Computed values

We ran r2SCAN on HSE06 geometries on the antimony–vacancy pair in Si (silicon) (charge 0, spin 1/2, about Cs symmetry, nucleus: Si with 3 Si at 2.34 to 2.35 Å and 1 Sb at 2.59 Å, 6.02 Å from the atom with the most spin) (remark: the ground state is unsure) and found that its net spin on the atom (in its Voronoi cell) is 0.041 electrons.
When a complex of an aluminum dopant on a silicon site and a carbon monovacancy in 4H-silicon carbide (4H polytype, charge 0, spin 1/2, on the hexagonal site of C and the quasi-cubic site of Si, about Cs symmetry, nucleus: Si with 4 C at 1.88 to 1.89 Å, 6.27 Å from the atom with the most spin, mean of 2 alike) is calculated with r2SCAN on HSE06 geometries, the net spin on the atom (in its Voronoi cell) is 0.010 electrons.
When a zirconium dopant on a silicon site in beta-silicon nitride (charge -1, spin 1/2, about Cs symmetry, nucleus: Si with 4 N at 1.72 to 1.76 Å, 3.58 Å from the atom with the most spin, mean of 2 alike) is calculated with r2SCAN on HSE06 geometries, the net spin on the atom (in its Voronoi cell) is 0.004 electrons.
When a complex of a carbon dopant on an oxygen site and an oxygen monovacancy in monoclinic hafnium dioxide (charge -1, spin 1/2, on the O site with 4 Hf at a mean 2.20 Å and the O site with 3 Hf at a mean 2.08 Å, about C1 symmetry, nucleus: Hf with 6 O at 2.09 to 2.29 Å and 1 C at 2.17 Å, 6.12 Å from the atom with the most spin) is calculated with PBEsol on HSE06 geometries, the net spin on the atom (in its Voronoi cell) is 0.016 electrons.